Computed values

When a copper-for-magnesium substitution (Cu_Mg) (14-fold site) in Mg8YZn4 [I4/mmm] (1 of 32 replaced) is calculated with DFT-HSE06 (remark: doubtful), the substitutional energy is 0.26 eV.
When BaSrSI2 [P1] is calculated with r2SCAN+D3(BJ) (remark: doubtful), the average electron effective mass is 0.87 m_0.
We ran DFT-HSE06 on Nb5Mo4Ru [P4/mmm] (remark: doubtful: it includes the strain energy of another functional's geometry) and found that its formation energy from the elements is -0.22 eV/atom.
We ran LDA (VWN) on a TiNb2Sn(110) slab [F-43m] (9.3 Å thin film) and found that its calculated energy gap is 0.00 eV.